{"compound": "Al(CH3)Cp adsorbed on Al-terminated Ni2Al3(10-11)", "method": "rev-vdW-DF2", "adsorption-induced work function change at a coverage of one adsorbate per 1.21 nm² [eV]": -0.15, "highest harmonic vibrational frequency of the adsorbate [cm-1]": 3070}